DFT results

- Zr2Pd5Pt5 (space group C2/m): DFT-r2SCAN ωp 3.27 eV, Fermi velocity vF (rms) 3.32 ×10⁵ m/s, ρλ 17.4 ×10⁻¹⁶ Ω m², smallest principal plasma frequency 3.02 eV, largest intraband plasma frequency 3.54 eV, ρ × λ (best axis) 15.9 ×10⁻¹⁶ Ω m²
- HfZrSbP (space group P-3m1): DFT-r2SCAN ωp 2.51 eV, Fermi velocity vF (rms) 4.59 ×10⁵ m/s, ρλ 39.6 ×10⁻¹⁶ Ω m², smallest principal plasma frequency 2.25 eV, largest intraband plasma frequency 2.64 eV, ρ × λ (best axis) 35.5 ×10⁻¹⁶ Ω m²
- MgPd2ZnAl2 (space group P-3m1): DFT-r2SCAN ωp 6.78 eV, Fermi velocity vF (rms) 10.5 ×10⁵ m/s, ρλ 11.8 ×10⁻¹⁶ Ω m², smallest principal plasma frequency 5.68 eV, largest intraband plasma frequency 7.27 eV, ρ × λ (best axis) 10.4 ×10⁻¹⁶ Ω m²
- W2Rh9Zn (space group P4/mmm): DFT-r2SCAN ωp 4.80 eV, Fermi velocity vF (rms) 4.29 ×10⁵ m/s, ρλ 9.77 ×10⁻¹⁶ Ω m², smallest principal plasma frequency 3.79 eV, largest intraband plasma frequency 5.23 eV, ρ × λ (best axis) 8.19 ×10⁻¹⁶ Ω m²
- Pd6CuGa5 (space group P2/m): DFT-r2SCAN ωp 6.92 eV, Fermi velocity vF (rms) 8.58 ×10⁵ m/s, ρλ 8.99 ×10⁻¹⁶ Ω m², smallest principal plasma frequency 6.76 eV, largest intraband plasma frequency 7.03 eV, ρ × λ (best axis) 8.65 ×10⁻¹⁶ Ω m²
- BaAgGe (space group Pmma): DFT-r2SCAN ωp 3.41 eV, Fermi velocity vF (rms) 6.56 ×10⁵ m/s, ρλ 29.3 ×10⁻¹⁶ Ω m², smallest principal plasma frequency 2.49 eV, largest intraband plasma frequency 4.71 eV, ρ × λ (best axis) 16.4 ×10⁻¹⁶ Ω m²
- Hf12ZrN7 (space group R-3): DFT-r2SCAN ωp 2.21 eV, Fermi velocity vF (rms) 2.24 ×10⁵ m/s, ρλ 24.2 ×10⁻¹⁶ Ω m², smallest principal plasma frequency 2.05 eV, largest intraband plasma frequency 2.51 eV, ρ × λ (best axis) 19.0 ×10⁻¹⁶ Ω m²
- Ag14ZnIn (space group Amm2): DFT-r2SCAN ωp 7.32 eV, Fermi velocity vF (rms) 11.3 ×10⁵ m/s, ρλ 11.1 ×10⁻¹⁶ Ω m², smallest principal plasma frequency 7.03 eV, largest intraband plasma frequency 7.55 eV, ρ × λ (best axis) 10.2 ×10⁻¹⁶ Ω m²
- Ca4PdIn (space group C2/c): DFT-r2SCAN ωp 2.54 eV, Fermi velocity vF (rms) 3.50 ×10⁵ m/s, ρλ 28.8 ×10⁻¹⁶ Ω m², smallest principal plasma frequency 2.35 eV, largest intraband plasma frequency 2.80 eV, ρ × λ (best axis) 24.7 ×10⁻¹⁶ Ω m²
- LaYSc (space group P4/nmm): DFT-r2SCAN ωp 2.59 eV, Fermi velocity vF (rms) 2.42 ×10⁵ m/s, ρλ 20.1 ×10⁻¹⁶ Ω m², smallest principal plasma frequency 1.06 eV, largest intraband plasma frequency 3.08 eV, ρ × λ (best axis) 14.2 ×10⁻¹⁶ Ω m²
- La2Au4Ga3Bi (space group P-4m2): DFT-r2SCAN ωp 4.26 eV, Fermi velocity vF (rms) 5.78 ×10⁵ m/s, ρλ 17.5 ×10⁻¹⁶ Ω m², smallest principal plasma frequency 3.34 eV, largest intraband plasma frequency 4.65 eV, ρ × λ (best axis) 15.1 ×10⁻¹⁶ Ω m²
- ScPt2Cu (space group P4/mmm): DFT-r2SCAN ωp 3.32 eV, Fermi velocity vF (rms) 6.35 ×10⁵ m/s, ρλ 31.5 ×10⁻¹⁶ Ω m², smallest principal plasma frequency 3.11 eV, largest intraband plasma frequency 3.71 eV, ρ × λ (best axis) 23.2 ×10⁻¹⁶ Ω m²
- SrLaCuSi3 (space group Fmmm): DFT-r2SCAN ωp 2.63 eV, Fermi velocity vF (rms) 3.79 ×10⁵ m/s, ρλ 28.4 ×10⁻¹⁶ Ω m², smallest principal plasma frequency 1.99 eV, largest intraband plasma frequency 3.32 eV, ρ × λ (best axis) 18.6 ×10⁻¹⁶ Ω m²
- Sr2Pd4SnBi3 (space group P-4m2): r²SCAN+rVV10 ωp 4.30 eV, Fermi velocity vF (rms) 5.99 ×10⁵ m/s, ρλ 16.7 ×10⁻¹⁶ Ω m², smallest principal plasma frequency 2.92 eV, largest intraband plasma frequency 4.84 eV, ρ × λ (best axis) 13.5 ×10⁻¹⁶ Ω m²
- Mn2ZnGa2 (space group C2/m): DFT-r2SCAN ωp 4.26 eV, Fermi velocity vF (rms) 5.07 ×10⁵ m/s, ρλ 14.8 ×10⁻¹⁶ Ω m², smallest principal plasma frequency 2.56 eV, largest intraband plasma frequency 5.17 eV, ρ × λ (best axis) 10.3 ×10⁻¹⁶ Ω m²
- Ca3Pd7In2 (space group R-3m): DFT-r2SCAN ωp 3.38 eV, Fermi velocity vF (rms) 4.67 ×10⁵ m/s, ρλ 21.2 ×10⁻¹⁶ Ω m², smallest principal plasma frequency 2.99 eV, largest intraband plasma frequency 4.05 eV, ρ × λ (best axis) 15.6 ×10⁻¹⁶ Ω m²
- Y3Fe2Ni4 (space group C2/m): DFT-r2SCAN ωp 2.06 eV, Fermi velocity vF (rms) 2.09 ×10⁵ m/s, ρλ 26.3 ×10⁻¹⁶ Ω m², smallest principal plasma frequency 1.57 eV, largest intraband plasma frequency 2.45 eV, ρ × λ (best axis) 19.8 ×10⁻¹⁶ Ω m²
- MnPdZn2 (space group I4/mmm): DFT-r2SCAN ωp 4.41 eV, Fermi velocity vF (rms) 5.53 ×10⁵ m/s, ρλ 15.2 ×10⁻¹⁶ Ω m², smallest principal plasma frequency 4.36 eV, largest intraband plasma frequency 4.51 eV, ρ × λ (best axis) 13.9 ×10⁻¹⁶ Ω m²
- Zr3Ir2PdZnGa2 (space group Amm2): DFT-r2SCAN ωp 3.39 eV, Fermi velocity vF (rms) 4.24 ×10⁵ m/s, ρλ 19.9 ×10⁻¹⁶ Ω m², smallest principal plasma frequency 2.15 eV, largest intraband plasma frequency 4.94 eV, ρ × λ (best axis) 10.7 ×10⁻¹⁶ Ω m²
- FeAl (space group R-3m): DFT-r2SCAN ωp 3.24 eV, Fermi velocity vF (rms) 2.91 ×10⁵ m/s, ρλ 22.8 ×10⁻¹⁶ Ω m², smallest principal plasma frequency 3.24 eV, largest intraband plasma frequency 3.25 eV, ρ × λ (best axis) 19.8 ×10⁻¹⁶ Ω m²
- Sc4Ni2CuZn (space group R-3m): DFT-r2SCAN ωp 4.50 eV, Fermi velocity vF (rms) 4.50 ×10⁵ m/s, ρλ 11.5 ×10⁻¹⁶ Ω m², smallest principal plasma frequency 4.46 eV, largest intraband plasma frequency 4.53 eV, ρ × λ (best axis) 11.4 ×10⁻¹⁶ Ω m²
- Sc4IrCl4 (space group C2/c): DFT-r2SCAN ωp 1.10 eV, Fermi velocity vF (rms) 1.57 ×10⁵ m/s, ρλ 66.3 ×10⁻¹⁶ Ω m², smallest principal plasma frequency 0.96 eV, largest intraband plasma frequency 1.27 eV, ρ × λ (best axis) 58.9 ×10⁻¹⁶ Ω m²
- Zr6AuSb2 (space group P-62m): DFT-r2SCAN ωp 2.88 eV, Fermi velocity vF (rms) 3.41 ×10⁵ m/s, ρλ 20.9 ×10⁻¹⁶ Ω m², smallest principal plasma frequency 1.53 eV, largest intraband plasma frequency 4.50 eV, ρ × λ (best axis) 8.74 ×10⁻¹⁶ Ω m²
- BaY2AgAu2In3 (space group Amm2): DFT-r2SCAN ωp 3.45 eV, Fermi velocity vF (rms) 5.14 ×10⁵ m/s, ρλ 22.1 ×10⁻¹⁶ Ω m², smallest principal plasma frequency 2.47 eV, largest intraband plasma frequency 4.62 eV, ρ × λ (best axis) 12.9 ×10⁻¹⁶ Ω m²